DFT results

We ran DFT (PBE) on a N_O center (site 1 of 4) in CuCdMg4O6 in P2/m, No. 10 (16.7% N) (remark: doubtful: the moment doesn't fit the electron count, so bands are partly filled on this k-mesh) and found that its total magnetization of the cell is 1.639 μ_B and its largest local spin magnetic moment μ_spin is 0.540 μ_B.